Relaxed structures from a DFT study of the reaction O-GeMe3* + H → O-GeMe2* + CH4 (ligand's removal by a hydrogen atom; following O-H* + GeMe4 → O-GeMe3* + CH4; the grafted Ge is bonded to one O of the surface) on α-cristobalite SiO2(101) with 4.9 single silanols per nm²

They can include metastable forms, forms that only their symmetry keeps from distorting, and reference structures, such as a clean host or a free molecule. Many lattices were held, and may come from another functional. Learned potentials proposed many of the starting structures, and made any amorphous part.

A slab (3 C, 1 Ge, 24 H, 64 O and 32 Si atoms), relaxed in r2SCAN+rVV10 with the first 40 atoms held:
124
Lattice="12.8567 0 0 -2.0524 12.6918 0 0 0 25" pbc="T T F"
H 7.08 2.814 6
H 3.353 5.987 6
H -0.375 9.16 6
H 8.755 12.333 6
H 1.73 0.184 6.474
H 10.859 3.357 6.474
H 7.132 6.53 6.474
H 3.405 9.703 6.474
O 5.86 1.102 7.332
O 2.133 4.275 7.332
O 11.262 7.448 7.332
O 7.535 10.621 7.332
Si 6.589 2.542 7.355
Si 2.862 5.715 7.355
Si -0.866 8.888 7.355
Si 8.264 12.061 7.355
Si 2.254 0.295 7.843
O 9.267 0.518 7.774
Si 11.383 3.467 7.843
O 5.539 3.691 7.774
Si 7.656 6.64 7.843
O 1.812 6.864 7.774
Si 3.929 9.813 7.843
O 10.941 10.037 7.774
O 0 2.816 7.898
O 9.129 5.989 7.898
O 5.402 9.162 7.898
O 1.675 12.335 7.898
Si 5.232 0.017 8.345
O 2.383 1.84 8.29
Si 1.505 3.19 8.345
O 11.512 5.013 8.29
Si 10.634 6.363 8.345
O 7.785 8.186 8.29
Si 6.907 9.536 8.345
O 4.058 11.358 8.29
O 7.806 2.577 8.414
O 4.078 5.75 8.414
O 0.351 8.923 8.414
O 9.481 12.096 8.414
Si 9.109 1.721 8.849
Si 10.777 11.239 8.844
O 10.409 2.678 8.865
Si 5.377 4.892 8.858
O 6.681 5.846 8.866
Si 1.647 8.066 8.853
O 2.956 9.015 8.867
O -0.772 12.19 8.867
O 5.281 0.616 9.844
O 1.549 3.839 9.819
O 10.645 7.006 9.826
O 6.939 10.149 9.837
O 8.948 1.136 10.347
O 10.534 10.666 10.329
O 5.178 4.329 10.361
O 1.409 7.514 10.353
O 0.136 2.123 11.203
O 9.201 5.346 11.25
Si 4.637 0.344 11.297
Si 0.894 3.554 11.259
Si 9.995 6.757 11.28
O 5.48 8.502 11.287
Si 6.294 9.904 11.291
O 1.806 11.619 11.28
O 3.614 1.553 11.617
O -0.15 4.731 11.612
O 8.989 7.963 11.649
O 5.286 11.126 11.62
Si 11.088 10.848 11.835
Si 9.453 1.369 11.868
Si 5.664 4.507 11.899
Si 1.919 7.665 11.882
O 3.394 7.031 12.015
O -0.314 10.167 11.957
O 10.922 0.749 12.125
O 7.142 3.892 12.102
O 9.551 2.934 12.235
O -1.601 12.406 12.238
O 5.759 6.064 12.326
O 5.789 0.355 12.439
Si 12.478 1.095 12.352
O 2.056 3.56 12.383
Si 8.68 4.291 12.371
O 11.177 6.745 12.384
Si 4.915 7.438 12.379
O 2.035 9.207 12.364
O 7.447 9.913 12.424
Si 1.19 10.596 12.383
Si 3.369 2.685 12.748
O 8.408 0.591 12.827
O 4.635 3.686 12.845
Si -0.38 5.861 12.751
O 0.902 6.846 12.842
Si 8.8 9.096 12.798
O 10.049 10.121 12.832
Si 5.109 12.257 12.766
O -0.135 1.782 13.814
O 1.257 11.314 13.821
O 8.834 4.936 13.853
O 5.093 8.042 13.877
H 4.863 8.965 14.035
H 0.789 1.792 14.11
H 3.313 1.031 14.241
O 3.007 1.946 14.159
O -0.723 5.148 14.174
H 9.733 5.081 14.176
O 4.978 11.526 14.22
H -0.427 4.237 14.291
O 8.708 8.468 14.285
H 8.078 7.754 14.429
H -0.291 8.577 14.515
H 5.739 11.63 14.798
H -1.451 9.825 15.008
H 2.777 8.832 15.331
C -0.523 9.322 15.28
Ge 0.947 10.569 15.466
H 3.431 10.398 15.869
C 2.601 9.699 15.972
H -0.346 12.64 16.12
H -0.672 8.8 16.229
C 0.518 12.122 16.541
H 3.415 0.121 16.584
H 2.542 9.354 17.007
H 0.272 11.817 17.56

A slab (3 C, 1 Ge, 24 H, 64 O and 32 Si atoms), relaxed in r2SCAN+rVV10 with the first 40 atoms held:
124
Lattice="12.8567 0 0 -2.0524 12.6918 0 0 0 25" pbc="T T F"
H 7.08 2.814 6
H 3.353 5.987 6
H -0.375 9.16 6
H 8.755 12.333 6
H 1.73 0.184 6.474
H 10.859 3.357 6.474
H 7.132 6.53 6.474
H 3.405 9.703 6.474
O 5.86 1.102 7.332
O 2.133 4.275 7.332
O 11.262 7.448 7.332
O 7.535 10.621 7.332
Si 6.589 2.542 7.355
Si 2.862 5.715 7.355
Si -0.866 8.888 7.355
Si 8.264 12.061 7.355
Si 2.254 0.294 7.843
O 9.266 0.518 7.774
Si 11.383 3.467 7.843
O 5.539 3.691 7.774
Si 7.656 6.64 7.843
O 1.812 6.864 7.774
Si 3.929 9.813 7.843
O 10.942 10.037 7.774
O 0 2.816 7.898
O 9.129 5.989 7.898
O 5.402 9.162 7.898
O 1.675 12.335 7.898
Si 5.232 0.017 8.345
O 2.383 1.84 8.29
Si 1.505 3.19 8.345
O 11.512 5.013 8.29
Si 10.634 6.363 8.345
O 7.785 8.186 8.29
Si 6.907 9.536 8.345
O 4.058 11.358 8.29
O 7.806 2.577 8.414
O 4.078 5.75 8.414
O 0.351 8.923 8.414
O 9.48 12.096 8.414
Si 10.775 11.238 8.849
Si 9.109 1.72 8.853
O 10.41 2.678 8.865
Si 5.378 4.892 8.857
O 6.681 5.847 8.866
Si 1.65 8.067 8.857
O 2.956 9.018 8.867
O -0.773 12.188 8.868
O 5.267 0.617 9.842
O 1.535 3.83 9.825
O 10.67 7.009 9.82
O 6.923 10.172 9.827
O 10.517 10.667 10.336
O 8.938 1.155 10.355
O 5.185 4.329 10.361
O 1.443 7.519 10.365
O 0.122 2.115 11.225
O 9.193 5.332 11.199
Si 9.985 6.745 11.249
O 5.471 8.506 11.246
Si 4.617 0.369 11.296
Si 0.874 3.55 11.264
Si 6.258 9.925 11.273
O 1.762 11.654 11.299
O 3.602 1.594 11.597
O -0.171 4.734 11.606
O 8.964 7.947 11.585
O 5.249 11.135 11.62
Si 9.412 1.375 11.89
Si 5.655 4.529 11.9
Si 1.907 7.697 11.907
Si 11.041 10.832 11.856
O -0.351 10.179 11.988
O 10.884 0.765 12.149
O 7.134 3.931 12.139
O 3.386 7.093 12.126
O 9.526 2.943 12.267
O 5.757 6.093 12.297
O -1.671 12.386 12.28
O 5.768 0.393 12.431
Si 12.442 1.096 12.376
O 2.035 3.578 12.392
Si 8.682 4.314 12.36
O 11.141 6.743 12.383
Si 4.928 7.477 12.382
O 1.995 9.241 12.377
O 7.424 9.927 12.395
Si 1.151 10.63 12.403
Si 3.357 2.71 12.743
Si -0.404 5.867 12.741
Si 8.736 9.055 12.746
O 8.354 0.607 12.83
O 4.615 3.723 12.845
O 0.872 6.858 12.834
O 10.011 10.051 12.836
Si 5.068 12.256 12.785
O -0.157 1.792 13.832
O 8.913 5.04 13.806
O 5.101 8.179 13.845
O 1.22 11.349 13.84
H 0.769 1.794 14.124
O 3.008 1.956 14.149
H 9.819 4.992 14.148
H 3.316 1.041 14.221
O -0.761 5.154 14.163
H 8.682 7.384 14.234
H 6.005 8.22 14.19
O 8.418 8.311 14.159
O 4.961 11.559 14.241
H -0.418 4.263 14.305
H 4.737 10.621 14.262
H 0.032 8.416 14.653
H -1.318 9.558 14.845
C -0.386 9.201 15.287
H 3.014 9.278 15.475
Ge 0.89 10.645 15.5
H -0.74 12.518 15.96
C 2.611 10.04 16.148
H 3.309 10.877 16.204
H -0.605 8.772 16.268
H 2.937 0.282 16.526
C 0.161 12.158 16.463
H 2.503 9.599 17.142
H -0.108 11.858 17.478

A slab (3 C, 1 Ge, 24 H, 64 O and 32 Si atoms), relaxed in r2SCAN+rVV10 with the first 40 atoms held:
124
Lattice="12.8567 0 0 -2.0524 12.6918 0 0 0 27.5" pbc="T T F"
H 7.08 2.814 6
H 3.353 5.987 6
H -0.375 9.16 6
H 8.755 12.333 6
H 1.73 0.184 6.474
H 10.859 3.357 6.474
H 7.132 6.53 6.474
H 3.405 9.703 6.474
O 5.86 1.102 7.332
O 2.133 4.275 7.332
O 11.262 7.448 7.332
O 7.535 10.621 7.332
Si 6.589 2.542 7.355
Si 2.862 5.715 7.355
Si -0.866 8.888 7.355
Si 8.264 12.061 7.355
Si 2.254 0.294 7.843
O 9.266 0.518 7.774
Si 11.383 3.467 7.843
O 5.539 3.691 7.774
Si 7.656 6.64 7.843
O 1.812 6.864 7.774
Si 3.929 9.813 7.843
O 10.942 10.037 7.774
O 0 2.816 7.898
O 9.129 5.989 7.898
O 5.402 9.162 7.898
O 1.675 12.335 7.898
Si 5.232 0.017 8.345
O 2.383 1.84 8.29
Si 1.505 3.19 8.345
O 11.512 5.013 8.29
Si 10.634 6.363 8.345
O 7.785 8.186 8.29
Si 6.907 9.536 8.345
O 4.058 11.358 8.29
O 7.806 2.577 8.414
O 4.078 5.75 8.414
O 0.351 8.923 8.414
O 9.48 12.096 8.414
Si 10.775 11.238 8.848
Si 9.108 1.72 8.854
O 10.409 2.677 8.865
Si 5.378 4.893 8.856
O 6.681 5.847 8.866
Si 1.65 8.068 8.857
O 2.957 9.018 8.867
O -0.773 12.187 8.869
O 5.269 0.621 9.84
O 1.536 3.829 9.825
O 10.671 7.008 9.821
O 6.925 10.17 9.827
O 10.516 10.664 10.334
O 8.936 1.154 10.356
O 5.182 4.329 10.36
O 1.443 7.522 10.366
O 0.123 2.116 11.23
O 9.199 5.33 11.202
O 5.474 8.505 11.25
Si 4.619 0.369 11.294
Si 0.878 3.55 11.266
Si 9.989 6.743 11.252
Si 6.262 9.924 11.274
O 1.764 11.654 11.29
O 3.602 1.592 11.597
O -0.164 4.736 11.61
O 8.966 7.942 11.591
O 5.253 11.134 11.619
Si 9.412 1.373 11.891
Si 5.655 4.528 11.899
Si 1.908 7.702 11.909
Si 11.041 10.83 11.853
O -0.349 10.18 11.981
O 10.884 0.763 12.148
O 7.135 3.93 12.132
O 3.387 7.097 12.124
O 9.526 2.941 12.271
O 5.756 6.092 12.298
O -1.671 12.385 12.273
O 5.77 0.391 12.428
Si 12.441 1.094 12.377
O 2.039 3.578 12.393
Si 8.682 4.312 12.36
O 11.145 6.742 12.386
Si 4.928 7.476 12.384
O 1.997 9.247 12.378
O 7.428 9.926 12.395
Si 1.152 10.635 12.397
Si 3.36 2.707 12.744
Si -0.398 5.869 12.745
Si 8.74 9.053 12.749
O 8.355 0.605 12.833
O 4.618 3.721 12.846
O 0.874 6.864 12.837
O 10.015 10.05 12.836
Si 5.068 12.254 12.785
O -0.158 1.783 13.836
O 8.906 5.036 13.808
O 5.101 8.177 13.848
O 1.22 11.364 13.83
H 0.767 1.787 14.127
H 3.315 1.036 14.215
O 3.015 1.953 14.15
H 9.807 4.982 14.159
O -0.75 5.156 14.169
H 8.685 7.388 14.241
H 6.004 8.219 14.193
O 8.422 8.315 14.165
O 4.959 11.553 14.239
H -0.407 4.265 14.31
H 4.729 10.617 14.259
H 0.014 8.445 14.653
H -1.33 9.592 14.856
C -0.396 9.231 15.289
H 3.003 9.295 15.477
Ge 0.886 10.671 15.494
H -0.729 12.56 15.946
C 2.601 10.058 16.149
H 3.304 10.891 16.21
H -0.608 8.803 16.272
H 2.952 0.309 16.515
C 0.168 12.193 16.451
H 2.487 9.615 17.141
H -0.106 11.898 17.466

A slab (3 C, 1 Ge, 25 H, 64 O and 32 Si atoms, net moment 1 μB), relaxed in r2SCAN+rVV10 with the first 40 atoms held:
125
Lattice="12.8567 0 0 -2.0524 12.6918 0 0 0 27.5" pbc="T T F"
H 7.08 2.814 6
H 3.353 5.987 6
H -0.375 9.16 6
H 8.755 12.333 6
H 1.73 0.184 6.474
H 10.859 3.357 6.474
H 7.132 6.53 6.474
H 3.405 9.703 6.474
O 5.86 1.102 7.332
O 2.133 4.275 7.332
O 11.262 7.448 7.332
O 7.535 10.621 7.332
Si 6.589 2.542 7.355
Si 2.862 5.715 7.355
Si -0.866 8.888 7.355
Si 8.264 12.061 7.355
Si 2.254 0.294 7.843
O 9.266 0.518 7.774
Si 11.383 3.467 7.843
O 5.539 3.691 7.774
Si 7.656 6.64 7.843
O 1.812 6.864 7.774
Si 3.929 9.813 7.843
O 10.942 10.037 7.774
O 0 2.816 7.898
O 9.129 5.989 7.898
O 5.402 9.162 7.898
O 1.675 12.335 7.898
Si 5.232 0.017 8.345
O 2.383 1.84 8.29
Si 1.505 3.19 8.345
O 11.512 5.013 8.29
Si 10.634 6.363 8.345
O 7.785 8.186 8.29
Si 6.907 9.536 8.345
O 4.058 11.358 8.29
O 7.806 2.577 8.414
O 4.078 5.75 8.414
O 0.351 8.923 8.414
O 9.48 12.096 8.414
Si 9.102 1.72 8.847
O 10.41 2.67 8.867
Si 5.379 4.893 8.854
O 6.682 5.849 8.864
Si 1.65 8.068 8.857
O 2.956 9.018 8.865
Si 10.774 11.239 8.852
O -0.773 12.187 8.868
O 5.278 0.627 9.836
O 1.549 3.798 9.84
O 10.681 7.007 9.821
O 6.946 10.179 9.821
O 8.86 1.148 10.335
O 5.196 4.331 10.356
O 1.45 7.522 10.366
O 10.519 10.688 10.35
O 9.263 5.286 11.199
O 5.503 8.488 11.21
Si 4.63 0.368 11.289
O 0.13 2.11 11.273
Si 0.919 3.528 11.298
Si 10.023 6.715 11.258
Si 6.282 9.909 11.26
O 1.773 11.652 11.262
O 3.623 1.59 11.605
O -0.116 4.726 11.627
O 8.979 7.895 11.607
O 5.259 11.103 11.611
Si 9.385 1.324 11.853
Si 5.685 4.533 11.889
Si 1.927 7.708 11.905
Si 11.033 10.831 11.875
O 10.855 0.67 11.984
O -0.348 10.201 11.993
O 7.166 3.931 12.11
O 3.412 7.113 12.113
O 9.536 2.882 12.264
Si 8.719 4.272 12.35
O 5.789 6.097 12.288
O 5.783 0.366 12.421
Si 12.371 1.077 12.355
O 2.075 3.538 12.427
O 11.183 6.729 12.387
Si 4.957 7.478 12.362
O 2.001 9.256 12.365
O 7.447 9.901 12.384
Si 1.163 10.646 12.381
O -1.717 12.375 12.362
O 8.364 0.555 12.834
Si 3.418 2.692 12.779
O 4.65 3.742 12.839
Si -0.357 5.861 12.755
O 0.909 6.862 12.841
Si 8.748 9.019 12.751
O 10.03 10.006 12.849
Si 5.066 12.213 12.783
O 12.49 1.858 13.784
O 8.951 4.988 13.801
O 5.15 8.202 13.815
O 1.239 11.4 13.801
H 9.856 4.935 14.144
H 3.37 0.979 14.164
O 3.252 1.938 14.204
O -0.707 5.146 14.178
H 6.054 8.204 14.163
O 8.405 8.287 14.167
H 4.817 10.53 14.209
O 4.933 11.488 14.223
H -0.35 4.257 14.307
H 8.679 7.365 14.254
H 12.349 1.353 14.595
H -0.607 8.878 14.586
H 1.008 8.372 15.128
H -1.679 11.744 15.188
C 0.156 9.014 15.356
Ge 0.678 10.877 15.457
H 1.48 0.386 15.629
C -0.841 12.037 15.827
H 11.642 0.822 16.271
H -0.265 8.71 16.318
H 3.052 10.622 16.272
H 2.486 12.281 16.514
C 2.203 11.23 16.588
H -1.142 11.938 16.873
H 1.966 10.998 17.629

A slab (3 C, 1 Ge, 25 H, 64 O and 32 Si atoms, net moment 1 μB), relaxed in r2SCAN+rVV10 with the first 40 atoms held:
125
Lattice="12.8567 0 0 -2.0524 12.6918 0 0 0 27.5" pbc="T T F"
H 7.08 2.814 6
H 3.353 5.987 6
H -0.375 9.16 6
H 8.755 12.333 6
H 1.73 0.184 6.474
H 10.859 3.357 6.474
H 7.132 6.53 6.474
H 3.405 9.703 6.474
O 5.86 1.102 7.332
O 2.133 4.275 7.332
O 11.262 7.448 7.332
O 7.535 10.621 7.332
Si 6.589 2.542 7.355
Si 2.862 5.715 7.355
Si -0.866 8.888 7.355
Si 8.264 12.061 7.355
Si 2.254 0.294 7.843
O 9.266 0.518 7.774
Si 11.383 3.467 7.843
O 5.539 3.691 7.774
Si 7.656 6.64 7.843
O 1.812 6.864 7.774
Si 3.929 9.813 7.843
O 10.942 10.037 7.774
O 0 2.816 7.898
O 9.129 5.989 7.898
O 5.402 9.162 7.898
O 1.675 12.335 7.898
Si 5.232 0.017 8.345
O 2.383 1.84 8.29
Si 1.505 3.19 8.345
O 11.512 5.013 8.29
Si 10.634 6.363 8.345
O 7.785 8.186 8.29
Si 6.907 9.536 8.345
O 4.058 11.358 8.29
O 7.806 2.577 8.414
O 4.078 5.75 8.414
O 0.351 8.923 8.414
O 9.48 12.096 8.414
Si 9.102 1.72 8.847
O 10.411 2.669 8.868
Si 5.38 4.893 8.855
O 6.682 5.849 8.865
Si 1.65 8.067 8.856
O 2.956 9.018 8.867
Si 10.775 11.239 8.85
O -0.773 12.188 8.869
O 5.264 0.619 9.842
O 1.544 3.794 9.842
O 10.681 7.009 9.821
O 6.947 10.175 9.824
O 8.859 1.148 10.335
O 10.523 10.678 10.343
O 5.205 4.331 10.359
O 1.449 7.514 10.364
O 9.288 5.263 11.192
O 5.506 8.482 11.216
Si 4.642 0.365 11.31
O 0.163 2.096 11.304
Si 0.935 3.522 11.309
Si 10.028 6.701 11.256
Si 6.29 9.9 11.267
O 1.787 11.648 11.304
O 3.634 1.58 11.649
O -0.11 4.711 11.644
O 8.967 7.864 11.615
O 5.271 11.094 11.625
Si 9.406 1.315 11.845
Si 5.705 4.53 11.889
Si 1.937 7.689 11.899
Si 11.049 10.81 11.865
O 10.875 0.653 11.953
O -0.331 10.179 11.977
O 7.186 3.923 12.104
O 3.42 7.084 12.096
O 9.558 2.868 12.269
Si 8.74 4.258 12.349
O 5.811 6.094 12.289
O 5.814 0.37 12.423
Si 12.386 1.051 12.361
O 2.099 3.554 12.426
O 11.19 6.724 12.383
Si 4.961 7.464 12.36
O 2.021 9.233 12.368
O 7.457 9.887 12.389
Si 1.172 10.618 12.396
O -1.7 12.349 12.359
O 8.401 0.541 12.839
Si 3.435 2.705 12.803
O 4.674 3.745 12.846
Si -0.353 5.857 12.759
O 0.918 6.855 12.847
Si 8.756 8.999 12.751
O 10.045 9.975 12.827
Si 5.091 12.213 12.79
O 12.473 1.798 13.808
O 8.971 4.979 13.798
O 5.124 8.185 13.818
O 1.245 11.32 13.844
H 9.88 4.943 14.133
O -0.712 5.166 14.193
H 6.021 8.195 14.181
O 8.433 8.285 14.18
H 4.787 10.556 14.239
O 4.974 11.503 14.24
H 3.275 1.047 14.269
O 3.266 2.011 14.253
H 8.69 7.357 14.263
H -0.307 4.307 14.366
H 8.493 12.045 14.458
H 12.227 1.275 14.577
H 0.155 8.402 14.711
H -1.286 9.453 14.778
H 10.133 11.824 15.143
C -0.368 9.168 15.293
C 9.063 11.836 15.364
Ge 0.849 10.688 15.513
H 2.963 9.345 15.595
H 8.781 10.851 15.738
H 8.837 12.583 16.126
C 2.584 10.15 16.235
H 3.279 10.989 16.216
H -0.614 8.765 16.277
H 2.472 9.78 17.255

A slab (3 C, 1 Ge, 25 H, 64 O and 32 Si atoms, net moment 1 μB), relaxed in r2SCAN+rVV10 with the first 40 atoms held:
125
Lattice="12.8567 0 0 -2.0524 12.6918 0 0 0 27.5" pbc="T T F"
H 7.08 2.814 6
H 3.353 5.987 6
H -0.375 9.16 6
H 8.755 12.333 6
H 1.73 0.184 6.474
H 10.859 3.357 6.474
H 7.132 6.53 6.474
H 3.405 9.703 6.474
O 5.86 1.102 7.332
O 2.133 4.275 7.332
O 11.262 7.448 7.332
O 7.535 10.621 7.332
Si 6.589 2.542 7.355
Si 2.862 5.715 7.355
Si -0.866 8.888 7.355
Si 8.264 12.061 7.355
Si 2.254 0.294 7.843
O 9.266 0.518 7.774
Si 11.383 3.467 7.843
O 5.539 3.691 7.774
Si 7.656 6.64 7.843
O 1.812 6.864 7.774
Si 3.929 9.813 7.843
O 10.942 10.037 7.774
O 0 2.816 7.898
O 9.129 5.989 7.898
O 5.402 9.162 7.898
O 1.675 12.335 7.898
Si 5.232 0.017 8.345
O 2.383 1.84 8.29
Si 1.505 3.19 8.345
O 11.512 5.013 8.29
Si 10.634 6.363 8.345
O 7.785 8.186 8.29
Si 6.907 9.536 8.345
O 4.058 11.358 8.29
O 7.806 2.577 8.414
O 4.078 5.75 8.414
O 0.351 8.923 8.414
O 9.48 12.096 8.414
Si 9.101 1.719 8.848
O 10.411 2.668 8.868
Si 5.38 4.893 8.855
O 6.683 5.848 8.865
Si 1.65 8.068 8.858
O 2.956 9.018 8.866
Si 10.774 11.238 8.85
O -0.774 12.188 8.87
O 5.278 0.624 9.838
O 1.545 3.791 9.845
O 10.682 7.001 9.824
O 6.942 10.176 9.824
O 8.855 1.155 10.339
O 10.514 10.675 10.343
O 5.202 4.33 10.359
O 1.448 7.523 10.369
O 9.28 5.265 11.205
O 5.512 8.477 11.22
Si 4.641 0.36 11.294
O 0.132 2.101 11.286
Si 0.922 3.517 11.306
Si 10.027 6.701 11.261
Si 6.289 9.9 11.268
O 1.793 11.64 11.274
O 3.626 1.576 11.615
O -0.114 4.712 11.644
O 8.974 7.871 11.615
O 5.264 11.089 11.628
Si 9.392 1.316 11.854
Si 5.692 4.526 11.893
Si 1.931 7.701 11.907
Si 11.042 10.809 11.863
O 10.863 0.66 11.962
O -0.336 10.184 11.968
O 7.174 3.923 12.115
O 3.414 7.099 12.103
O 9.543 2.868 12.284
O 5.792 6.088 12.301
O -1.708 12.352 12.35
O 5.798 0.367 12.424
Si 12.378 1.052 12.354
O 2.078 3.526 12.435
Si 8.727 4.26 12.36
O 11.187 6.723 12.39
Si 4.958 7.468 12.367
O 2.009 9.245 12.38
O 7.46 9.892 12.386
Si 1.167 10.633 12.384
O 8.382 0.538 12.841
Si 3.423 2.683 12.783
O 4.657 3.73 12.839
Si -0.353 5.857 12.762
O 0.917 6.853 12.845
Si 8.756 9.001 12.755
O 10.048 9.978 12.841
Si 5.075 12.207 12.794
O 12.49 1.797 13.803
O 8.956 4.982 13.809
O 5.132 8.19 13.822
O 1.217 11.386 13.805
H 9.865 4.95 14.143
H 3.419 0.981 14.178
O 3.254 1.934 14.211
O -0.707 5.154 14.192
H 6.031 8.195 14.18
O 8.424 8.278 14.177
H 4.801 10.539 14.234
O 4.934 11.495 14.24
H -0.329 4.277 14.335
H 8.674 7.347 14.254
H -0.756 8.932 14.526
H 8.738 12.05 14.474
H 12.535 1.23 14.58
H 0.823 8.372 15.12
H -1.745 11.821 15.137
C -0.014 9.042 15.32
Ge 0.578 10.883 15.44
H 1.477 0.434 15.534
C -0.897 12.107 15.766
H -0.477 8.754 16.267
H 2.911 10.524 16.324
H 2.421 12.21 16.545
C 2.084 11.174 16.615
H -1.202 12.057 16.814
H 1.81 10.958 17.649

A slab (3 C, 1 Ge, 25 H, 64 O and 32 Si atoms, net moment 1 μB), relaxed in r2SCAN+rVV10 with the first 40 atoms held:
125
Lattice="12.8567 0 0 -2.0524 12.6918 0 0 0 27.5" pbc="T T F"
H 7.08 2.814 6
H 3.353 5.987 6
H -0.375 9.16 6
H 8.755 12.333 6
H 1.73 0.184 6.474
H 10.859 3.357 6.474
H 7.132 6.53 6.474
H 3.405 9.703 6.474
O 5.86 1.102 7.332
O 2.133 4.275 7.332
O 11.262 7.448 7.332
O 7.535 10.621 7.332
Si 6.589 2.542 7.355
Si 2.862 5.715 7.355
Si -0.866 8.888 7.355
Si 8.264 12.061 7.355
Si 2.254 0.294 7.843
O 9.266 0.518 7.774
Si 11.383 3.467 7.843
O 5.539 3.691 7.774
Si 7.656 6.64 7.843
O 1.812 6.864 7.774
Si 3.929 9.813 7.843
O 10.942 10.037 7.774
O 0 2.816 7.898
O 9.129 5.989 7.898
O 5.402 9.162 7.898
O 1.675 12.335 7.898
Si 5.232 0.017 8.345
O 2.383 1.84 8.29
Si 1.505 3.19 8.345
O 11.512 5.013 8.29
Si 10.634 6.363 8.345
O 7.785 8.186 8.29
Si 6.907 9.536 8.345
O 4.058 11.358 8.29
O 7.806 2.577 8.414
O 4.078 5.75 8.414
O 0.351 8.923 8.414
O 9.48 12.096 8.414
Si 10.774 11.238 8.848
Si 9.108 1.72 8.854
O 10.409 2.677 8.865
Si 5.378 4.893 8.857
O 6.681 5.847 8.866
Si 1.65 8.068 8.858
O 2.957 9.018 8.867
O -0.773 12.187 8.869
O 5.268 0.618 9.841
O 1.536 3.829 9.825
O 10.671 7.008 9.821
O 6.928 10.17 9.827
O 10.511 10.664 10.333
O 8.935 1.156 10.357
O 5.181 4.332 10.362
O 1.444 7.524 10.368
O 0.119 2.118 11.228
O 9.197 5.329 11.202
O 5.469 8.506 11.242
Si 4.616 0.37 11.294
Si 0.875 3.551 11.265
Si 9.988 6.743 11.251
Si 6.259 9.923 11.27
O 1.758 11.657 11.296
O 3.603 1.597 11.592
O -0.167 4.738 11.606
O 8.964 7.943 11.588
O 5.251 11.135 11.611
Si 9.407 1.373 11.893
Si 5.651 4.532 11.902
Si 1.904 7.706 11.912
Si 11.035 10.831 11.852
O -0.356 10.178 11.978
O 7.131 3.935 12.137
O 3.384 7.104 12.133
O 10.88 0.765 12.15
O 9.518 2.941 12.274
O 5.751 6.095 12.303
O -1.676 12.386 12.273
O 5.767 0.391 12.43
Si 12.438 1.096 12.377
O 2.035 3.577 12.393
Si 8.678 4.314 12.362
O 11.141 6.741 12.387
Si 4.927 7.482 12.383
O 1.989 9.249 12.383
O 7.421 9.923 12.396
Si 1.142 10.636 12.4
Si 3.358 2.707 12.743
Si -0.401 5.867 12.743
Si 8.736 9.052 12.747
O 8.35 0.601 12.833
O 4.612 3.724 12.848
O 0.87 6.864 12.838
O 10.007 10.052 12.836
Si 5.064 12.249 12.782
O -0.161 1.788 13.834
O 8.905 5.041 13.809
O 5.112 8.193 13.842
O 1.195 11.366 13.833
H 0.764 1.787 14.128
O 3.014 1.945 14.145
H 3.301 1.022 14.197
H 9.807 4.986 14.159
O -0.751 5.15 14.165
H 8.683 7.382 14.234
H 6.015 8.209 14.192
O 8.419 8.309 14.162
H 4.795 10.582 14.235
O 4.943 11.535 14.229
H -0.417 4.254 14.298
H 0.019 8.42 14.683
H -1.338 9.561 14.83
C -0.411 9.218 15.291
H 2.96 9.28 15.516
Ge 0.856 10.671 15.497
H -0.825 12.501 15.963
C 2.574 10.076 16.157
H 3.283 10.905 16.167
H -0.642 8.811 16.279
C 0.105 12.186 16.441
H 2.854 0.335 16.455
H 2.468 9.682 17.171
H -0.116 11.906 17.473
H 6.169 0.944 21.294
